| crystal | space group | case | method | remark | result |
|---|---|---|---|---|---|
| monoclinic ZnSnSbAs | Cc | electrons in the conduction band | r2SCAN + SOC | The undoped crystal's own electrons and holes change the coefficient by 10 μV/K or more up to 10¹⁸ per cm³ at 600 K and up to 10¹⁹ at 900 K, and the second set's often at heavier doping and lower temperature too. Those values hang on the gap, and on giving electrons and holes the same relaxation time. r2SCAN usually makes a gap too narrow. HSE06 gives these bands a gap of 0.45 eV | Seebeck coefficient at 600 K (doping 1e+18 per cm³) -152 μV/K; Seebeck coefficient at 600 K (doping 1e+19 per cm³) -168 μV/K; Seebeck coefficient at 600 K (doping 1e+20 per cm³) -127 μV/K |
| BaAu2GeTe4 | I222 | electrons | r2SCAN + SOC | The undoped crystal's own electrons and holes change the coefficient by 10 μV/K or more up to 10¹⁹ per cm³ at 300 K, up to 10²⁰ at 600 K and up to 10²⁰ at 900 K, and the second set's often at heavier doping and lower temperature too. Those values, of which some even have their sign reversed, hang on the overlap, and on giving electrons and holes the same relaxation time. r2SCAN can close a real gap. HSE06 gives these bands a gap of 0.11 eV | Seebeck coefficient at 600 K (doping 1e+18 per cm³) 7 μV/K; Seebeck coefficient at 600 K (doping 1e+19 per cm³) -5 μV/K; Seebeck coefficient at 600 K (doping 1e+20 per cm³) -73 μV/K; Seebeck coefficient at 600 K (doping 1e+21 per cm³) -53 μV/K |
| monoclinic Sc3OsC4 | C2/m | electrons in the conduction band | HSE06 + SOC | - | Seebeck coefficient at 600 K (doping 1e+18 per cm³) 24 μV/K; Seebeck coefficient at 600 K (doping 1e+19 per cm³) 24 μV/K; Seebeck coefficient at 600 K (doping 1e+20 per cm³) 24 μV/K; Seebeck coefficient at 600 K (doping 1e+21 per cm³) 18 μV/K |
| monoclinic Sc4GeTe4 | C2/m | positive charge carriers (holes) | HSE06 + SOC | - | Seebeck coefficient at 600 K (doping 1e+18 per cm³) -31 μV/K; Seebeck coefficient at 600 K (doping 1e+19 per cm³) -30 μV/K; Seebeck coefficient at 600 K (doping 1e+20 per cm³) -13 μV/K; Seebeck coefficient at 600 K (doping 1e+21 per cm³) 25 μV/K |
| orthorhombic Ca5Al2P6 | Pbam | electrons in the conduction band | r2SCAN + SOC | The undoped crystal's own electrons and holes change the coefficient by 10 μV/K or more up to 10¹⁹ per cm³ at 900 K, and the second set's often at heavier doping and lower temperature too. Those values hang on the gap, and on giving electrons and holes the same relaxation time. r2SCAN usually makes a gap too narrow. HSE06 gives these bands a gap of 1.19 eV | Seebeck coefficient at 600 K (doping 1e+18 per cm³) -564 μV/K; Seebeck coefficient at 600 K (doping 1e+19 per cm³) -371 μV/K; Seebeck coefficient at 600 K (doping 1e+20 per cm³) -184 μV/K; Seebeck coefficient at 600 K (doping 1e+21 per cm³) -36 μV/K |
| monoclinic BaTi(AsO4)2 | C2/m | positive charge carriers (holes) | r2SCAN + SOC | - | Seebeck coefficient at 600 K (doping 1e+18 per cm³) 772 μV/K; Seebeck coefficient at 600 K (doping 1e+19 per cm³) 573 μV/K; Seebeck coefficient at 600 K (doping 1e+20 per cm³) 375 μV/K; Seebeck coefficient at 600 K (doping 1e+21 per cm³) 179 μV/K |
| RbLiMoO4 | Cc | electrons | r2SCAN + SOC | The electrons are so heavy that they may hop rather than move in bands, which the calculation assumes | Seebeck coefficient at 600 K (doping 1e+18 per cm³) -813 μV/K; Seebeck coefficient at 600 K (doping 1e+19 per cm³) -614 μV/K; Seebeck coefficient at 600 K (doping 1e+20 per cm³) -416 μV/K; Seebeck coefficient at 600 K (doping 1e+21 per cm³) -216 μV/K |
| rhombohedral Al8C3N4 | R-3m | positive charge carriers (holes) | HSE06 + SOC | - | Seebeck coefficient at 600 K (doping 1e+18 per cm³) -10 μV/K; Seebeck coefficient at 600 K (doping 1e+19 per cm³) -10 μV/K; Seebeck coefficient at 600 K (doping 1e+20 per cm³) -9 μV/K; Seebeck coefficient at 600 K (doping 1e+21 per cm³) -6 μV/K |
| rhombohedral Sr3W2O9 | R-3c | positive charge carriers (holes) | HSE06 + SOC | - | Seebeck coefficient at 600 K (doping 1e+18 per cm³) 702 μV/K; Seebeck coefficient at 600 K (doping 1e+19 per cm³) 504 μV/K; Seebeck coefficient at 600 K (doping 1e+20 per cm³) 307 μV/K; Seebeck coefficient at 600 K (doping 1e+21 per cm³) 120 μV/K |
| orthorhombic perovskite strontium zirconate | Pnma | positive charge carriers (holes) | r2SCAN + SOC | - | Seebeck coefficient at 600 K (doping 1e+18 per cm³) 863 μV/K; Seebeck coefficient at 600 K (doping 1e+19 per cm³) 664 μV/K; Seebeck coefficient at 600 K (doping 1e+20 per cm³) 466 μV/K; Seebeck coefficient at 600 K (doping 1e+21 per cm³) 269 μV/K |
| rhombohedral Rb3(B12H12)Cl | R-3m | electrons in the conduction band | r2SCAN + SOC | - | Seebeck coefficient at 600 K (doping 1e+18 per cm³) -482 μV/K; Seebeck coefficient at 600 K (doping 1e+19 per cm³) -287 μV/K; Seebeck coefficient at 600 K (doping 1e+20 per cm³) -117 μV/K |
| rhombohedral PZT 50/50 | R3m | electrons in the conduction band | HSE06 + SOC | - | Seebeck coefficient at 600 K (doping 1e+18 per cm³) -612 μV/K; Seebeck coefficient at 600 K (doping 1e+19 per cm³) -415 μV/K; Seebeck coefficient at 600 K (doping 1e+20 per cm³) -233 μV/K; Seebeck coefficient at 600 K (doping 1e+21 per cm³) -117 μV/K |
| tetragonal TbSF | P4/nmm | positive charge carriers (holes) | HSE | - | Seebeck coefficient at 600 K (doping 1e+18 per cm³) 649 μV/K; Seebeck coefficient at 600 K (doping 1e+19 per cm³) 451 μV/K; Seebeck coefficient at 600 K (doping 1e+20 per cm³) 255 μV/K; Seebeck coefficient at 600 K (doping 1e+21 per cm³) 86 μV/K |
| tetragonal Ca4P2O | I4/mmm | positive charge carriers (holes) | HSE06 + SOC | - | Seebeck coefficient at 600 K (doping 1e+18 per cm³) 643 μV/K; Seebeck coefficient at 600 K (doping 1e+19 per cm³) 446 μV/K; Seebeck coefficient at 600 K (doping 1e+20 per cm³) 258 μV/K; Seebeck coefficient at 600 K (doping 1e+21 per cm³) 105 μV/K |
| tetragonal AgBiOS | P4/nmm | electrons in the conduction band | r2SCAN + SOC | The undoped crystal's own electrons and holes change the coefficient by 10 μV/K or more up to 10¹⁸ per cm³ at 900 K, and the second set's often at heavier doping and lower temperature too. Those values hang on the gap, and on giving electrons and holes the same relaxation time. r2SCAN usually makes a gap too narrow. HSE06 gives these bands a gap of 1.12 eV | Seebeck coefficient at 600 K (doping 1e+18 per cm³) -428 μV/K; Seebeck coefficient at 600 K (doping 1e+19 per cm³) -242 μV/K; Seebeck coefficient at 600 K (doping 1e+20 per cm³) -104 μV/K |
| cubic Ba2ZrSnO6 | Fm-3m | electrons in the conduction band | r2SCAN + SOC | - | Seebeck coefficient at 600 K (doping 1e+18 per cm³) -585 μV/K; Seebeck coefficient at 600 K (doping 1e+19 per cm³) -388 μV/K; Seebeck coefficient at 600 K (doping 1e+20 per cm³) -202 μV/K; Seebeck coefficient at 600 K (doping 1e+21 per cm³) -86 μV/K |
| monoclinic W2SeS3 | Pm | positive charge carriers (holes) | r2SCAN + SOC | The undoped crystal's own electrons and holes change the coefficient by 10 μV/K or more up to 10¹⁸ per cm³ at 900 K, and the second set's often at heavier doping and lower temperature too. Those values hang on the gap, and on giving electrons and holes the same relaxation time. r2SCAN usually makes a gap too narrow. HSE06 gives these bands a gap of 1.39 eV | Seebeck coefficient at 600 K (doping 1e+18 per cm³) 540 μV/K; Seebeck coefficient at 600 K (doping 1e+19 per cm³) 343 μV/K; Seebeck coefficient at 600 K (doping 1e+20 per cm³) 161 μV/K; Seebeck coefficient at 600 K (doping 1e+21 per cm³) 67 μV/K |
| cubic CaSnF6 | Fm-3m | positive charge carriers (holes) | HSE06 + SOC | The holes are so heavy that they may hop rather than move in bands, which the calculation assumes | Seebeck coefficient at 600 K (doping 1e+18 per cm³) 876 μV/K; Seebeck coefficient at 600 K (doping 1e+19 per cm³) 678 μV/K; Seebeck coefficient at 600 K (doping 1e+20 per cm³) 480 μV/K; Seebeck coefficient at 600 K (doping 1e+21 per cm³) 280 μV/K |
| MgZnS2 | Pmn21 | electrons | HSE06 + SOC | - | Seebeck coefficient at 600 K (doping 1e+18 per cm³) -401 μV/K; Seebeck coefficient at 600 K (doping 1e+19 per cm³) -210 μV/K; Seebeck coefficient at 600 K (doping 1e+20 per cm³) -69 μV/K |
| hexagonal HfAuGa | P-6m2 | electrons in the conduction band | HSE06 + SOC | - | Seebeck coefficient at 600 K (doping 1e+18 per cm³) -17 μV/K; Seebeck coefficient at 600 K (doping 1e+19 per cm³) -17 μV/K; Seebeck coefficient at 600 K (doping 1e+20 per cm³) -17 μV/K; Seebeck coefficient at 600 K (doping 1e+21 per cm³) -20 μV/K |
| orthorhombic barium cerate | Imma | positive charge carriers (holes) | r2SCAN + SOC | - | Seebeck coefficient at 600 K (doping 1e+18 per cm³) 696 μV/K; Seebeck coefficient at 600 K (doping 1e+19 per cm³) 499 μV/K; Seebeck coefficient at 600 K (doping 1e+20 per cm³) 311 μV/K; Seebeck coefficient at 600 K (doping 1e+21 per cm³) 162 μV/K |
| hexagonal CaGa2 | P6_3/mmc | electrons in the conduction band | r2SCAN + SOC | The undoped crystal's own electrons and holes change the coefficient by 10 μV/K or more up to 10²¹ per cm³ at 300 K, up to 10²¹ at 600 K and up to 10²¹ at 900 K, and the second set's often at heavier doping and lower temperature too. Those values hang on the overlap, and on giving electrons and holes the same relaxation time. r2SCAN can close a real gap. HSE06 gives these bands no gap | Seebeck coefficient at 600 K (doping 1e+18 per cm³) -26 μV/K; Seebeck coefficient at 600 K (doping 1e+19 per cm³) -27 μV/K; Seebeck coefficient at 600 K (doping 1e+20 per cm³) -30 μV/K; Seebeck coefficient at 600 K (doping 1e+21 per cm³) -43 μV/K |
| orthorhombic vanadyl arsenate | Pnma | positive charge carriers (holes) | r2SCAN + SOC | - | Seebeck coefficient at 600 K (doping 1e+18 per cm³) 786 μV/K; Seebeck coefficient at 600 K (doping 1e+19 per cm³) 587 μV/K; Seebeck coefficient at 600 K (doping 1e+20 per cm³) 389 μV/K; Seebeck coefficient at 600 K (doping 1e+21 per cm³) 192 μV/K |
| WO3 | Im-3 | holes | HSE06 + SOC | - | Seebeck coefficient at 600 K (doping 1e+18 per cm³) 874 μV/K; Seebeck coefficient at 600 K (doping 1e+19 per cm³) 676 μV/K; Seebeck coefficient at 600 K (doping 1e+20 per cm³) 478 μV/K; Seebeck coefficient at 600 K (doping 1e+21 per cm³) 278 μV/K |